DFT results

transition-state theory on rev-vdW-DF2//r2SCAN+rVV10 predicts that butyl(dimethylamino)dimethylsilane adsorbed on Cu(111) (clean surface) (A = 1.48 nm², P = 10 Pa) (remark: this method missed its lab check on desorption) has a log10 of the equilibrium fractional coverage by the intact molecule, ignoring reactions (250 °C) of -6.4. transition-state theory on rev-vdW-DF2//r2SCAN+rVV10 gives Mo(CO)6 adsorbed on a full inhibitor layer of CF3COOH (bound by CF3COOH + NH2* → C2O2F3* + NH3; 3.4 per nm²) on a-Si3N4 surface bearing 4.3 NH2 groups and 4.3 NH groups per nm² (A = 1.16 nm², P = 10 Pa) (remark: not checked against measurements; one patch of a glass that a learned potential made; the slab has a lower form; with estimated vibrations) a log10 of the equilibrium fractional coverage by the intact molecule, ignoring reactions (250 °C) of -9.5. transition-state theory on optB88-vdW//r2SCAN+rVV10 gives bis(ethylcyclopentadienyl)ruthenium adsorbed on a full inhibitor layer of HCOOH (bound by HCOOH → CHO2* + ½ H2; 7.6 per nm²) on Ru(0001) (clean surface) (A = 1.57 nm², P = 10 Pa) (remark: not checked against measurements; with estimated vibrations) a log10 of the equilibrium fractional coverage by the intact molecule, ignoring reactions (250 °C) of -5.1. transition-state theory on optB88-vdW//r2SCAN+rVV10 predicts that MoCl5 adsorbed on a full inhibitor layer of methanesulfonic acid (bound by MeSO3H → CH3SO3* + ½ H2; 5.9 per nm²), less one molecule per cell, on Mo(110) (clean surface) (A = 1.54 nm², P = 10 Pa) (remark: not checked against measurements; each molecule is taken to wait as the bound ion; the adsorbed precursor is ionized, so this holds only at about one per cell; the reference layer relaxed to a lower form; with estimated vibrations) has a log10 of the equilibrium fractional coverage by the intact molecule, ignoring reactions (400 °C) of 0.0. transition-state theory on rev-vdW-DF2//r2SCAN+rVV10 gives (2,4-dimethylpentadienyl)(ethylcyclopentadienyl)ruthenium adsorbed on a full inhibitor layer of bis(dimethylamino)dimethylsilane (bound by SiMe2(NMe2)2 → SiC4H12N* + C2H6N*; 1.1 per nm²) on bare TiN(100) (1.78 nm² cell, gas at 10 Pa) (remark: not checked against measurements; its electronic state is in doubt; with estimated vibrations) a log10 of the equilibrium fractional coverage by the intact molecule, ignoring reactions (250 °C) of -10.0. transition-state theory on ωB97M-V//r2SCAN+rVV10 predicts that SiH4 adsorbed on (110)-oriented silicon terminated with one hydrogen per topmost surface atom (A = 1.25 nm², P = 10 Pa) (remark: not checked against measurements) has a log10 of the equilibrium fractional coverage by the intact molecule, ignoring reactions (250 °C) of -8.0. transition-state theory on rev-vdW-DF2//r2SCAN+rVV10 predicts that tricarbonyl(cycloheptatriene)molybdenum adsorbed on a full inhibitor layer of aniline (bound by aniline → C6H6N* + ½ H2; 2.0 per nm²), less one molecule per cell, on W(110) (clean surface) (A = 1.48 nm², P = 10 Pa) (remark: not checked against measurements; the adsorbed molecule has taken so much charge that it has all but reacted; with estimated vibrations) has a log10 of the equilibrium fractional coverage by the intact molecule, ignoring reactions (250 °C) of 0.0. transition-state theory on HSE06-D3(BJ)//r2SCAN+rVV10 predicts that butanal adsorbed on amorphous SiO2 surface with an OH density of 4.1 nm⁻² (A = 1.45 nm², P = 10 Pa) (remark: not checked against measurements; one patch of a glass that a learned potential made; the slab has a lower form) has a log10 of the equilibrium fractional coverage by the intact molecule, ignoring reactions (250 °C) of -2.7. transition-state theory on HSE06-D3(BJ)//r2SCAN+rVV10 gives FC6H4NH2 adsorbed on amorphous Al2O3 surface with an OH density of 7.2 nm⁻² (A = 1.11 nm², P = 10 Pa) (remark: not checked against measurements; one patch of a glass that a learned potential made; the slab has a lower form) a log10 of the equilibrium fractional coverage by the intact molecule, ignoring reactions (250 °C) of -1.0. transition-state theory on ωB97M-V//r2SCAN+rVV10 gives MoO2Cl2 adsorbed on a full inhibitor layer of trimethoxy(propyl)silane (bound by Si(nPr)(OMe)3 + H* → SiC5H13O2* + CH4O; 2.0 per nm²) on amorphous TiO2 surface with an OH density of 4.1 nm⁻² (A = 1.46 nm², P = 10 Pa) (remark: not checked against measurements; one patch of a glass that a learned potential made; with estimated vibrations) a log10 of the equilibrium fractional coverage by the intact molecule, ignoring reactions (400 °C) of -3.6.